DFT results

At the DFT (PBEsol) level, the (105) surface of YCo2Si2 (I4/mmm) (no spin) shows a work function Φ of 3.93 eV.
At the isotropic Eliashberg theory in r2SCAN level, Zr2H3S2 (R3m) (spin-orbit: if heavy) shows an isotropic Eliashberg T_c (r2SCAN, SOC-corrected where applicable) of 25.5 K.
At the r2SCAN meta-GGA level, Ac3GeSe2 (Immm) shows a r2SCAN electron-phonon resistivity at 300 K in the lowest-resistivity direction of 26.18 μΩ·cm.
At the r2SCAN meta-GGA level, Cu2CdGeSe2S2 (C2) shows a r2SCAN Boltzmann-transport lattice thermal conductivity κ_l along the best-conducting direction at 300 K of 3.96 W/m-K.
At the vdW-DF3-opt2 level, Nb4C3Br2 (P-3m1) shows an atomic volume of 14.7 A^3/atom.
According to r2SCAN+U, copper(II) tantalate (CuTa2O6) (Immm) has a formation energy per atom of -2.65 eV/atom.
At the HSE06 hybrid DFT level, La6TeO12 (R-3) shows a calculated E_gap of 4.58 eV.
According to r2SCAN+U, Ag5CuO8 (P-1) has a formation energy per atom of -0.25 eV/atom.
At the r2SCAN+rVV10 level, the (010) surface of RbKPt (Pnma) shows a surface energy of 0.40 J/m².
At the r2SCAN+rVV10 level, PdBi (Cmcm) shows a formation energy per atom of -0.27 eV/atom.
At the phonons alone in r2SCAN, at 300 K level, NiCu3Zn2 (P4/mmm) (spin-orbit: if heavy) shows a ρ_ph(300 K) from r2SCAN with any SOC correction of 3.42 μΩ·cm and an electron λ_mfp (300 K, r2SCAN, any SOC correction applied) of 27.9 nm.
At the r2SCAN with the coupling to phonons level, HfZr3N4 (Pm-3m) shows a r2SCAN Sommerfeld coefficient of 11.10 mJ/(mol K²).